Crystal & Symmetry & Case & Functional & Result & lab value \\
\hline
LiTlGe2O6 & P-31c & - & r2SCAN & density 7.30 g/cm³; energy above competing phases 22 meV/atom; cohesive energy 4.48 eV/atom & - \\
Rb2NiAs2 & Cmcm & - & r2SCAN & theoretical band gap 0.00 eV & - \\
LaBiO2Se & I4mm & - & r²SCAN with spin-orbit coupling & spin splitting at the valence edge in r2SCAN 0.000 meV; Rashba coefficient of the valence edge in r2SCAN 0.00 eV Å; spin splitting at the conduction edge in r2SCAN 44 meV; Rashba coefficient of the conduction edge in r2SCAN 0.89 eV Å; share of the conduction edge's spins on one axis in r2SCAN 50 % & - \\
half-Heusler LiZnN & - & - & r2SCAN & density 4.96 g/cm³; energy above competing phases -94 meV/atom & density 4.61 g/cm³ (antifluorite type) \\
CuAu3S2 & C2/c, monoclinic & - & DD-r²SCANH with spin-orbit coupling & theoretical band gap 2.63 eV & - \\
RbPd2Ge2 & I4/mmm, tetragonal & - & r2SCAN & bulk modulus 30 GPa & - \\
YMnAs & P-62m, hexagonal & - & a learned potential, on a structure that the potential relaxed and DFT didn't & volume by a learned potential, on a structure that it relaxed and DFT didn't 18.87 Å³ per atom; formation energy by a learned potential, on a structure that it relaxed and DFT didn't -0.913 eV per atom; energy above rivals by a learned potential, on a structure that it relaxed and DFT didn't 271 meV per atom & - \\
CsLuHf2O6 & P-1, triclinic & - & HSE06 & theoretical band gap 6.36 eV & - \\
Rb2ZnCrF6 & P4/mmm & - & PBEsol & volume 14.2 Å³ per atom & - \\
La2ICl2 & C2/m, monoclinic & - & HSE06 & theoretical least direct gap 0.90 eV & - \\
AlSeCl & Pnma & - & HSE06 & theoretical least direct gap 4.74 eV & - \\
Li4BO2I3 & P2_1, monoclinic & - & PBE & volume 27.0 Å³ per atom & - \\
RbMn2Zn2As3 & P-4m2, tetragonal & transition: Néel & r²SCAN linear response & Curie-Weiss temperature by linear response -978 K; magnon bandwidth by linear response 91 meV & - \\
HfTi2Ni9 & P4/mmm, tetragonal & - & r2SCAN & density 9.41 g/cm³; cohesive energy 5.25 eV/atom; states at Fermi level 0.166 per eV per atom & - \\
RbCrMo2O8 & P-3m1, trigonal & - & r2SCAN & formation energy -2.26 eV per atom & - \\
TlCrTe2 & P-3m1, trigonal & - & r2SCAN & largest atomic moment 3.27 μB; magnetisation 0.31 T; size of the spin polarisation at Fermi level 71 %; lead of parallel spins over the best other order 0.0 meV per magnetic atom & - \\
Th3Rh3Bi4 & I-43d, cubic & - & PBE & formation energy -0.72 eV per atom & - \\
Cs2ReBr6 & Fm-3m & - & r²SCAN+rVV10 & largest atomic moment 1.98 μB; magnetisation 0.00 T; lead of parallel spins over the best other order -11 meV per magnetic atom & - \\
RbSrFe4As4 & P4/mmm & - & r2SCAN & formation energy -0.50 eV per atom & - \\
Cs4Pu3O12 & C2/m & - & r2SCAN & formation energy -2.39 eV per atom & - \\
LiVF3 & P6_322, hexagonal & - & r²SCAN+U & net magnetic moment 0.00 μB per atom & - \\
Mg2V3O6 & C2/m, monoclinic & - & r²SCAN+rVV10 & largest atomic moment 1.69 μB; magnetisation 0.00 T; lead of parallel spins over the best other order -150 meV per magnetic atom & - \\
CsNbN2 & P4_12_12, tetragonal & - & PBE & density 4.83 g/cm³; energy above competing phases -172 meV/atom; cohesive energy 5.38 eV/atom & - \\
UFe2SiC & Cmcm, orthorhombic & - & r2SCAN & largest atomic moment 1.87 μB; magnetisation 0.00 T; size of the spin polarisation at Fermi level 0.0 %; lead of parallel spins over the best other order -32 meV per magnetic atom & - \\